First-principles data

NbCrB in Pnma, orthorhombic
functional: r²SCAN
ratio of absorption cross-section to particle volume for a small sphere suspended in water at wavelengths of 400 to 700 nm: 10 μm²/μm³
ratio of absorption cross-section to particle volume for a small sphere suspended in water at wavelengths of 700 to 1350 nm: 4.1 μm²/μm³

Y6C2Te3S in C2/m
functional: r²SCAN
ratio of absorption cross-section to particle volume for a small sphere suspended in water at wavelengths of 400 to 700 nm: 11 μm²/μm³
ratio of absorption cross-section to particle volume for a small sphere suspended in water at wavelengths of 700 to 1350 nm: 9.1 μm²/μm³

Ca2RhSnGe in C2/m, monoclinic
functional: r²SCAN
ratio of absorption cross-section to particle volume for a small sphere suspended in water at wavelengths of 400 to 700 nm: 22 μm²/μm³
ratio of absorption cross-section to particle volume for a small sphere suspended in water at wavelengths of 700 to 1350 nm: 8.3 μm²/μm³

CeV2Al20 in Fd-3m, cubic
functional: r²SCAN
ratio of absorption cross-section to particle volume for a small sphere suspended in water at wavelengths of 400 to 700 nm: 12 μm²/μm³
ratio of absorption cross-section to particle volume for a small sphere suspended in water at wavelengths of 700 to 1350 nm: 2.5 μm²/μm³

SrIn in Cmcm
functional: r²SCAN
ratio of absorption cross-section to particle volume for a small sphere suspended in water at wavelengths of 400 to 700 nm: 31 μm²/μm³
ratio of absorption cross-section to particle volume for a small sphere suspended in water at wavelengths of 700 to 1350 nm: 5.9 μm²/μm³

Hf2Ir3Zn2 in C2/m
functional: r²SCAN
ratio of absorption cross-section to particle volume for a small sphere suspended in water at wavelengths of 400 to 700 nm: 12 μm²/μm³
ratio of absorption cross-section to particle volume for a small sphere suspended in water at wavelengths of 700 to 1350 nm: 5.1 μm²/μm³

Ni6In2N in P4/mmm, tetragonal
functional: r²SCAN
ratio of absorption cross-section to particle volume for a small sphere suspended in water at wavelengths of 400 to 700 nm: 18 μm²/μm³
ratio of absorption cross-section to particle volume for a small sphere suspended in water at wavelengths of 700 to 1350 nm: 6.3 μm²/μm³

Ca2MgGaN in P4/mmm, tetragonal
functional: r²SCAN
ratio of absorption cross-section to particle volume for a small sphere suspended in water at wavelengths of 400 to 700 nm: 20 μm²/μm³
ratio of absorption cross-section to particle volume for a small sphere suspended in water at wavelengths of 700 to 1350 nm: 15 μm²/μm³

Ba2Sr in I4/mmm, tetragonal
functional: r²SCAN
ratio of absorption cross-section to particle volume for a small sphere suspended in water at wavelengths of 400 to 700 nm: 56 μm²/μm³
ratio of absorption cross-section to particle volume for a small sphere suspended in water at wavelengths of 700 to 1350 nm: 11 μm²/μm³

Ti5Sn3As in P63/mcm, hexagonal
functional: r²SCAN
ratio of absorption cross-section to particle volume for a small sphere suspended in water at wavelengths of 400 to 700 nm: 14 μm²/μm³
ratio of absorption cross-section to particle volume for a small sphere suspended in water at wavelengths of 700 to 1350 nm: 5.3 μm²/μm³

Ta3V8Ir in R3m, rhombohedral
functional: r²SCAN
ratio of absorption cross-section to particle volume for a small sphere suspended in water at wavelengths of 400 to 700 nm: 11 μm²/μm³
ratio of absorption cross-section to particle volume for a small sphere suspended in water at wavelengths of 700 to 1350 nm: 3.0 μm²/μm³

C14 PrOs2
functional: r²SCAN
ratio of absorption cross-section to particle volume for a small sphere suspended in water at wavelengths of 400 to 700 nm: 11 μm²/μm³
ratio of absorption cross-section to particle volume for a small sphere suspended in water at wavelengths of 700 to 1350 nm: 3.3 μm²/μm³

Mg6InSn5 in Immm, orthorhombic
functional: r²SCAN
ratio of absorption cross-section to particle volume for a small sphere suspended in water at wavelengths of 400 to 700 nm: 9.1 μm²/μm³
ratio of absorption cross-section to particle volume for a small sphere suspended in water at wavelengths of 700 to 1350 nm: 3.4 μm²/μm³

Sc4GaSe2S in P2/m, monoclinic
functional: r²SCAN
ratio of absorption cross-section to particle volume for a small sphere suspended in water at wavelengths of 400 to 700 nm: 23 μm²/μm³
ratio of absorption cross-section to particle volume for a small sphere suspended in water at wavelengths of 700 to 1350 nm: 8.9 μm²/μm³

Nb2VB4 in Immm, orthorhombic
functional: r²SCAN
ratio of absorption cross-section to particle volume for a small sphere suspended in water at wavelengths of 400 to 700 nm: 12 μm²/μm³
ratio of absorption cross-section to particle volume for a small sphere suspended in water at wavelengths of 700 to 1350 nm: 5.8 μm²/μm³

Sr2Cu3AuAs4 in P-4m2
functional: r²SCAN
ratio of absorption cross-section to particle volume for a small sphere suspended in water at wavelengths of 400 to 700 nm: 16 μm²/μm³
ratio of absorption cross-section to particle volume for a small sphere suspended in water at wavelengths of 700 to 1350 nm: 11 μm²/μm³